Computed values

Formula; Space group; Case; Theory; Remark; Result
InGaZnO4; P2/m; vacancy of Ga, with its cations ordered, in its lowest form at each charge; HSE06 hybrid DFT; not checked against measurements; "slope of the formation energy with tensile biaxial strain in the (001) plane (charge -3, Fermi level at the valence band top) -263 meV/%; slope of the formation energy with tensile strain under uniaxial stress along [100] (charge -3, Fermi level at the valence band top) -44 meV/%"
Zr(BH4)4 crystal; -; molecular crystal, space group P-43m, 1 formula unit per primitive cell; rev-vdW-DF2; "this method missed its lab check on differences between like compounds; the crystal has an imaginary mode"; change in zero-point energy on sublimation -1.2 kJ/mol
free-standing wurtzite (P6_3mc) AlN(11-20) slab with 10 cation layers; -; with 4 H2O taken up on each face per 27 Å² cell; r2SCAN+rVV10; not checked against measurements; "mean bond length of NH bound to 3 cations (at the surface) 1.89 Å; mean Bader charge of NH bound to 3 cations (at the surface) -1.61 e; mean Bader charge of NH3 bound to no cations (at the surface) 0.06 e; mean bond length of O bound to 3 cations (at the surface) 1.80 Å; mean Bader charge of O bound to 3 cations (at the surface) -1.69 e; mean bond length of OH bound to 1 cation (at the surface) 1.71 Å"
gas-phase dissociative ionization e⁻ + V(O)Me3 → V(O)Me2 + CH3⁺ + 2 e⁻; -; -; PBE0-D3(BJ)//ωB97X-D3(BJ); not checked against measurements; thermochemical threshold energy at 0 K 12.33 eV